Computed values

Q: What does r²SCAN+rVV10 give for a ZnFe2O4(100)/cubic GeTe(100) stack?
A: The work of separation is 1.47 J/m², the shortest distance across is 1.85 Å and the interface dipole is 1.45 eV.

Q: What does r²SCAN+rVV10 with HSE06 band edges give for Pm-3m NiAl(110) on Pnma LaLuO3(100) (remark: this method failed a lab check: a barrier's change between two metals on one substrate)?
A: The electron barrier is 3.28 eV and the hole barrier is 3.28 eV.

Q: What does r²SCAN+rVV10 give for a W2C(101)/TbNiSb(110) stack (remark: this method failed a lab check: work of separation)?
A: The work of separation is 3.08 J/m².

Q: What does r²SCAN give for a-Sc0.6Zr0.4O1.24N0.31 on top of GaN (remark: a learned potential made the glass)?
A: The insulator density is 4.379 g/cm³ and the insulator's optical permittivity is 4.901.

Q: What does r²SCAN with HSE06 band edges give for a-HfO2 with a Zr3Mg metal gate (remark: a learned potential made the glass; doubtful)?
A: The hole barrier is 4.476 eV.

Task: estimate the r²SCAN result for substitutional Sb on the Si site at the MoSi2(110)/Si(111) interface (1.95×10¹⁴ per cm²) (remark: the contact is strongly strained; an idealized interface; this method failed its lab check).
Answer: energy relative to the main interface site (in place of Si, in the interior of Si) 0.88 eV, energy relative to the main interface site (in place of Si, in the sixth atomic layer of Si) 0.83 eV, energy relative to the main interface site (in place of Si, in the third atomic layer of Si) 0.72 eV, energy relative to the main interface site (in place of Si, in the first atomic layer of Si) 0.41 eV, energy relative to the main interface site (in place of Si, in the first atomic layer of MoSi2) 0.00 eV and energy relative to the main interface site (in place of Si, in the interior of MoSi2) 2.47 eV

Task: estimate the r²SCAN result for the Sc/InGaAs2(110) interface.
Answer: interface energy -2.84 J/m²

Q: What does r²SCAN+rVV10 give for the rock salt-structured NaF(001)/Ir(001) interface?
A: The spacing is 2.28 Å.

Task: estimate the r²SCAN result for Ir2Si on 3C-SiC(001).
Answer: interface energy 0.94 J/m²

Q: What does r²SCAN give for the NiSi2/Si(110) interface, with segregated Sb?
A: The interface energy is 1.01 J/m².

Task: estimate the r²SCAN with HSE06 band edges result for the VPd2/Si(111) interface (remark: this method failed its lab check).
Answer: electron barrier 0.72 eV and hole barrier 0.40 eV

Q: What does r²SCAN+rVV10 give for Pm-3m Fe4N(110) on P-43m Cu3NbSe4(110)?
A: The shortest distance across is 2.43 Å and the interface dipole is -1.47 eV.

Task: estimate the r²SCAN+rVV10 result for a GdScO3(001)/Ba2MgWO6(110) stack.
Answer: work of separation 1.54 J/m², shortest distance across 2.10 Å and interface dipole -0.17 eV

Task: estimate the r²SCAN+rVV10 with HSE06 band edges result for a WC(11-20) contact to ZnO(11-20) (remark: this method failed a lab check: a barrier's change between two metals on one substrate).
Answer: electron barrier 0.75 eV and hole barrier 1.78 eV

Task: estimate the r²SCAN+rVV10 result for a BAs(110)/BaMg2Bi2(0001) stack.
Answer: work of separation 0.53 J/m², shortest distance across 2.27 Å and interface dipole 1.38 eV

Task: estimate the r²SCAN result for VP on ZnO(000-1).
Answer: interface energy -0.72 J/m²

Task: estimate the r²SCAN+rVV10 result for a fcc Co(100)/Co2FeGa(100) stack.
Answer: work of separation 4.29 J/m², shortest distance across 2.21 Å and contact potential 0.20 eV

Q: What does r²SCAN+rVV10 with HSE06 band edges give for a TiIr3(100) contact to Ba2CaWO6(110) (remark: this method failed a lab check: a barrier's change between two metals on one substrate)?
A: The electron barrier is 0.68 eV and the hole barrier is 3.57 eV.

Q: What does r²SCAN+rVV10 give for a TiSb2(110)/NdOCl(001) stack?
A: The shortest distance across is 2.51 Å and the interface dipole is 0.84 eV.

Q: What does r²SCAN+rVV10 give for a Pd2Si(0001)/CeO2(111) stack?
A: The shortest distance across is 1.70 Å and the interface dipole is 0.02 eV.

Q: What does HSE give for S in place of Sb at the interface of InAs on GaSb(001) (1.33×10¹⁴ per cm²)?
A: The segregation energy (from the interior of GaSb) is -0.29 eV.

Q: What does r²SCAN+rVV10 give for a Pt(111)/La2SiO5(10-1) stack (remark: this method failed a lab check: work of separation)?
A: The work of separation is 1.23 J/m².

Q: What does r²SCAN+rVV10 give for C2/c Ta2O5(111) on Im-3m Fe(110) (remark: this method missed its lab check)?
A: The static permittivity of the film's bulk crystal along the normal is 26.0 and the electronic permittivity of the film's bulk crystal along the normal is 5.01.

Task: estimate the r²SCAN+rVV10 result for a LiO(10-10)/Mg2Si(111) stack.
Answer: work of separation 1.40 J/m², shortest distance across 1.90 Å and interface dipole -0.21 eV